First-principles data

GGA-PBE run on Si6GeC3Sn2 (Cm) (remark: doubtful: the cell and its end members may not have kept one structure) finished: energy relative to the composition-weighted average of Si3Ge2Sn and Si3C2Sn in their Cm forms = -75.24 meV atom⁻¹